DFT results

We ran r2SCAN-D4/SMD//B3LYP-D4 on the aqueous cleavage of the Si-N bond of SiF3-N(SiH3)2 (a cluster model of silicon nitride) by water (helped by ethylenediamine) (3 further explicit waters, etchant at 1 mol/L, an alternative to the lowest path found, associative path) (remark: this method missed its lab check; ωB97M-V's Si-N barriers are far below those from measured etch rates) and found that its Gibbs free energy of activation ΔG‡ at 25 °C for the greatest climb from the reactants or any previously reached minimum is 39.7 kJ/mol.
We ran ωB97M-V/C-PCM//B3LYP-D4 on the aqueous oxidation of the Si-Si bond of SiF3-Si(SiH3)3 (a cluster model of silicon) by HO2⁻ (3 further explicit waters, etchant at 1 mol/L, multistep oxidation) (remark: this method missed its lab check) and found that its Gibbs free energy of activation ΔG‡ at 25 °C for the greatest climb from the reactants or any previously reached minimum is 37.4 kJ/mol and its per-bond log10 TST rate (rate in s⁻¹) for 1 M etchant at T = 25 °C is 6.2.
We ran LC-ωPBE-D3(BJ)/SMD//B3LYP-D4 on the aqueous cleavage of the Zn-O bond of Zn(OH)(H2O)2-OZn(OH)(H2O)2 (a cluster model of an oxide of In, Ga, Zn or Sn, such as IGZO or ITO) by H2O2 (keeping its O-O bond) (3 additional explicit H₂O, etchant at 1 mol L⁻¹, path starting with binding of the new group at the metal center) (remark: this method missed its lab check; the metal has fewer neighbors than in many solids, so may react far more easily than its film; the metal may hold too few waters; ωB97M-V's barriers on metals are below measured ones; forms with a further bridge, which can be much lower, were left out) and found that its Gibbs free energy of activation ΔG‡ at 25 °C for the greatest climb from the reactants or any previously reached minimum is 32.8 kJ/mol and its per-bond log10 TST rate (rate in s⁻¹) for 1 M etchant at T = 25 °C is 7.1.
When Si–N bond cleavage by aqueous OH⁻ in the silicon nitride cluster model Si(NH2)2F-NHSiH3 (explicit solvation by 2 further H2O, 1 mol dm⁻³ etchant, by an associative mechanism) is calculated with ωB97M-V/C-PCM//B3LYP-D4 (remark: this method missed its lab check; ωB97M-V's Si-N barriers are far below those from measured etch rates), the Gibbs free energy of activation ΔG‡ at 25 °C for the greatest climb from the reactants or any previously reached minimum is 45.4 kJ/mol and the per-bond log10 TST rate (rate in s⁻¹) for 1 M etchant at T = 25 °C is 4.8.
We ran PBE0-D3(BJ)/SMD//B3LYP-D4 on the aqueous Si(NH2)3-NHBH2 + HF2⁻ reaction (Si–N cleavage, SiBN cluster model) (explicit solvation by 3 further H2O, 1 mol dm⁻³ etchant, by an associative mechanism) (remark: this method missed its lab check; probably overstates the barrier, as another protonated group would leave first; a lower path may exist; ωB97M-V's Si-N barriers are far below those from measured etch rates) and found that its Gibbs free energy of activation ΔG‡ at 25 °C for the greatest climb from the reactants or any previously reached minimum is 91.7 kJ/mol and its per-bond log10 TST rate (rate in s⁻¹) for 1 M etchant at T = 25 °C is -3.3.
We ran r2SCAN-D4/SMD//B3LYP-D4 on the aqueous cleavage of the Sn-O bond of Sn(OH)3-OGa(OH)2(H2O) (a cluster model of an oxide of In, Ga, Zn or Sn, such as IGZO or ITO) by H3PO4 (3 additional explicit H₂O, etchant at 1 mol L⁻¹, path starting with binding of the new group at the metal center) (remark: this method missed its lab check; rough, as its top isn't a saddle; the metal has fewer neighbors than in many solids, so may react far more easily than its film; the metal may hold too few waters; ωB97M-V's barriers on metals are below measured ones; forms with a further bridge, which can be much lower, were left out) and found that its Gibbs free energy of activation ΔG‡ at 25 °C for the greatest climb from the reactants or any previously reached minimum is 56.9 kJ/mol and its per-bond log10 TST rate (rate in s⁻¹) for 1 M etchant at T = 25 °C is 2.8.
We ran r2SCAN-D4/SMD//B3LYP-D4 on the reaction of the silicon oxynitride model cluster Si(OSiH3)(NH2)2-NHSiH3 with H3PO4 in water to break the Si–N bond (3 extra explicit H2O, [etchant] = 1 M, associative alternative to the lowest pathway found) (remark: this method missed its lab check; rough, as a constrained structure stands in for a saddle; ωB97M-V's Si-N barriers are far below those from measured etch rates) and found that its Gibbs free energy of activation ΔG‡ at 25 °C for the greatest climb from the reactants or any previously reached minimum is 55.1 kJ/mol.
When the wet-etch step in which aqueous OH⁻ cleaves the SiC or SiCO model cluster SiF3-CH2SiH3 at the Si-C bond (explicit solvation by 3 further H2O, 1 mol dm⁻³ etchant, by an associative mechanism) is calculated with ωB97M-V/SMD//B3LYP-D4 (remark: this method missed its lab check), the Gibbs free energy of activation ΔG‡ at 25 °C for the greatest climb from the reactants or any previously reached minimum is 137.6 kJ/mol, the per-bond log10 TST rate (rate in s⁻¹) for 1 M etchant at T = 25 °C is -11.3 and the log_10 of the per-bond second-order Eyring rate constant (M⁻¹ s⁻¹) at 25 °C in the dilute limit is -1.3.
When the aqueous oxidation of the Si-Si bond of SiH2-SiH2 in the ring SiH2(SiH2)3 (a cluster model of amorphous silicon) by HO2⁻ (1 M etchant, 3 extra explicit solvent waters, competing path to the lowest found, oxidation in multiple steps) is calculated with LC-ωPBE-D3(BJ)/SMD//B3LYP-D4 (remark: this method missed its lab check), the Gibbs free energy of activation ΔG‡ at 25 °C for the greatest climb from the reactants or any previously reached minimum is 55.1 kJ/mol.
When the aqueous cleavage of the Si-N bond of Si(OH)3-NHSiH3 (a cluster model of silicon nitride) by HF2⁻ with NH4⁺ (3 further explicit waters, etchant at 1 mol/L, its parts already together, associative path) is calculated with ωB97M-V/C-PCM//B3LYP-D4 (remark: this method missed its lab check; ωB97M-V's Si-N barriers are far below those from measured etch rates), the Gibbs free energy of activation ΔG‡ at 25 °C for the greatest climb from the reactants or any previously reached minimum is 52.3 kJ/mol and the log₁₀(k_TST/s⁻¹) per bond (25 °C, [preassociated etchant] = 1 M) is 3.6.
When the aqueous cleavage of the In-N bond of [In(OH)3-NH2]⁻ (a cluster model of InN in an alkali) by H2O2 (keeping its O-O bond) (3 further explicit waters, etchant at 1 mol/L, a path on which the metal first binds the new group) is calculated with r2SCAN-D4/SMD//B3LYP-D4 (remark: this method missed its lab check; the metal has fewer neighbors than in many solids, so may react far more easily than its film; the metal may hold too few waters; ωB97M-V's barriers on metals are below measured ones), the Gibbs free energy of activation ΔG‡ at 25 °C for the greatest climb from the reactants or any previously reached minimum is 36.2 kJ/mol and the per-bond log10 TST rate (rate in s⁻¹) for 1 M etchant at T = 25 °C is 6.5.
When Si–O bond cleavage in SiF3-OSi(CH3)3 (silylated oxide or low-k film cluster model) by OH⁻ in aqueous solution (explicit solvation by 3 further H2O, 1 mol dm⁻³ etchant, by an associative mechanism) is calculated with ωB97M-V/SMD//B3LYP-D4 (remark: this method missed its lab check), the Gibbs free energy of activation ΔG‡ at 25 °C for the greatest climb from the reactants or any previously reached minimum is 74.6 kJ/mol and the per-bond log10 TST rate (rate in s⁻¹) for 1 M etchant at T = 25 °C is -0.3.
We ran ωB97M-V/C-PCM//B3LYP-D4 on aqueous Ge–Ge hydrolysis of the germanium model cluster GeH(OH)2–GeH3 (3 additional explicit water molecules, pure water, associative pathway, not the lowest one found) (remark: this method missed its lab check; ωB97M-V's barriers for Ge and SiGe are far above those from measured etch rates) and found that its Gibbs free energy of activation ΔG‡ at 25 °C for the greatest climb from the reactants or any previously reached minimum is 149.4 kJ/mol.
We ran LC-ωPBE-D3(BJ)/SMD//B3LYP-D4 on the cleavage of the Si–Ge bond by HF in water for the Si(GeH3)F2-GeH3 cluster model of SiGe (3 extra explicit H2O, [etchant] = 1 M, associative alternative to the lowest pathway found) (remark: this method missed its lab check; ωB97M-V's barriers for Ge and SiGe are far above those from measured etch rates) and found that its Gibbs free energy of activation ΔG‡ at 25 °C for the greatest climb from the reactants or any previously reached minimum is 83.5 kJ/mol.
We ran ωB97M-V/SMD//B3LYP-D4 on the aqueous cleavage of the Ge-O bond of GeF3-OGe(OH)3 (a cluster model of GeO2) by HF (3 further explicit waters, etchant at 1 mol/L, an alternative to the lowest path found, associative path) (remark: this method missed its lab check; rough, as a constrained structure stands in for a saddle) and found that its Gibbs free energy of activation ΔG‡ at 25 °C for the greatest climb from the reactants or any previously reached minimum is 32.7 kJ/mol.
We ran ωB97M-V/C-PCM//B3LYP-D4 on the oxidation of the Ge–H bond in the Ge cluster model Ge(GeH3)2(OH)-H by H2O2 in aqueous solution (one-step oxidation, [etchant] = 1 M, 3 extra explicit H2O) (remark: this method missed its lab check; B3LYP-D4 and ωB97M-V disagree, so the saddle may be misplaced; probably too high, as this functional overestimates saddles with a long O-O bond; ωB97M-V's barriers for Ge and SiGe are far above those from measured etch rates) and found that its Gibbs free energy of activation ΔG‡ at 25 °C for the greatest climb from the reactants or any previously reached minimum is 158.0 kJ/mol and its per-bond log10 TST rate (rate in s⁻¹) for 1 M etchant at T = 25 °C is -14.9.
We ran DLPNO-CCSD(T)/CBS//B3LYP-D4 plus ωB97M-V/SMD solvation on the aqueous cleavage of the Si-N bond of Si(NHSiH3)2F-NHSiH3 (a cluster model of silicon nitride) by HF with H3O⁺ (3 further explicit waters, etchant at 1 mol/L, its parts already together, associative path) (remark: this method missed its lab check; ωB97M-V's Si-N barriers are far below those from measured etch rates) and found that its Gibbs free energy of activation ΔG‡ at 25 °C for the greatest climb from the reactants or any previously reached minimum is 35.9 kJ/mol and its log₁₀(k_TST/s⁻¹) per bond (25 °C, [preassociated etchant] = 1 M) is 6.5.
When the reaction Si(SiH3)(OH)2-SiH3 + NH3 (Si-Si cleavage, aqueous, Si cluster model) (3 extra explicit H2O, [etchant] = 1 M, associative alternative to the lowest pathway found) is calculated with DLPNO-CCSD(T)/CBS//B3LYP-D4 plus ωB97M-V/SMD solvation (remark: this method missed its lab check), the Gibbs free energy of activation ΔG‡ at 25 °C for the greatest climb from the reactants or any previously reached minimum is 103.2 kJ/mol.
We ran PBE0-D3(BJ)/SMD//B3LYP-D4 on Si-N bond breaking in silicon nitride (modeled by the cluster SiF3-NHSiH3) by an aqueous etchant of HF plus HCl (3 extra explicit H2O, [preassociated etchant] = 1 M, associative mechanism) (remark: this method missed its lab check; ωB97M-V's Si-N barriers are far below those from measured etch rates) and found that its Gibbs free energy of activation ΔG‡ at 25 °C for the greatest climb from the reactants or any previously reached minimum is 59.3 kJ/mol and its log₁₀(k_TST/s⁻¹) per bond (25 °C, [preassociated etchant] = 1 M) is 2.4.
When the aqueous cleavage of the Si-O bond of C6H18O3Si3 (SMILES C[Si]1(C)O[Si](C)(C)[O:2][Si:1](C)(C)O1, between its mapped atoms) by water (3 further explicit waters, in pure water, direct path with no adduct) is calculated with r2SCAN-D4/SMD//B3LYP-D4 (remark: this method missed its lab check), the Gibbs free energy of activation ΔG‡ at 25 °C for the greatest climb from the reactants or any previously reached minimum is 129.1 kJ/mol and the per-bond log10 TST rate (rate in s⁻¹) in water alone at T = 25 °C is -9.8.
We ran LC-ωPBE-D3(BJ)/SMD//B3LYP-D4 on attack by H2O2, with retention of its O–O bond, that ruptures the Sn–O bond of a Sn(OH)3-OSn(OH)3 cluster representing SnO2 in aqueous medium (3 additional explicit H₂O, etchant at 1 mol L⁻¹, path starting with binding of the new group at the metal center) (remark: this method missed its lab check; the metal has fewer neighbors than in many solids, so may react far more easily than its film; the metal may hold too few waters; ωB97M-V's barriers on metals are below measured ones; forms with a further bridge, which can be much lower, were left out) and found that its Gibbs free energy of activation ΔG‡ at 25 °C for the greatest climb from the reactants or any previously reached minimum is 50.8 kJ/mol and its per-bond log10 TST rate (rate in s⁻¹) for 1 M etchant at T = 25 °C is 3.9.
When the aqueous cleavage of the B-O bond of [B(OH)3-OSiH3]⁻ (a cluster model of borosilicate glass) by OH⁻ (3 further explicit waters, etchant at 1 mol/L, dissociative path) is calculated with LC-ωPBE-D3(BJ)/SMD//B3LYP-D4 (remark: this method missed its lab check; continuum solvation is poor at so high a charge), the Gibbs free energy of activation ΔG‡ at 25 °C for the greatest climb from the reactants or any previously reached minimum is 68.3 kJ/mol and the per-bond log10 TST rate (rate in s⁻¹) for 1 M etchant at T = 25 °C is 0.8.
We ran ωB97M-V/SMD//B3LYP-D4 on the cleavage of the Si–Br bond in Si(SiH3)3–Br (a cluster model of halogen-etched silicon) by H3PO4 in aqueous solution (explicit solvation by 3 further H2O, 1 mol dm⁻³ etchant, by an associative mechanism) (remark: this method missed its lab check; rough, as its top isn't a saddle) and found that its Gibbs free energy of activation ΔG‡ at 25 °C for the greatest climb from the reactants or any previously reached minimum is 49.7 kJ/mol, its per-bond log10 TST rate (rate in s⁻¹) for 1 M etchant at T = 25 °C is 4.1 and its log_10 of the per-bond second-order Eyring rate constant (M⁻¹ s⁻¹) at 25 °C in the dilute limit is 4.1.
When the cleavage of the Si–O bond by HCl in water for the Si(OSiH3)2F-OSiH3 cluster model of SiO2 (3 extra explicit H2O, [preassociated etchant] = 1 M, associative mechanism) is calculated with r2SCAN-D4/SMD//B3LYP-D4 (remark: this method missed its lab check), the Gibbs free energy of activation ΔG‡ at 25 °C for the greatest climb from the reactants or any previously reached minimum is 100.0 kJ/mol and the log₁₀(k_TST/s⁻¹) per bond (25 °C, [preassociated etchant] = 1 M) is -4.7.